Formula  Case  Functional  Calculated VBM–CBM gap [eV]
PtAg₃  slab cut parallel to the (11-20) plane, around 8 Å thick, {110} surface in the parent cubic setting, substitutional Mg on the outermost Ag sites  r2SCAN  0.00